[DFT-PBE] PdIrCo2Si4 (space group Pm), 2 + 2 superlattice: volume = 13.2 Å³ per atom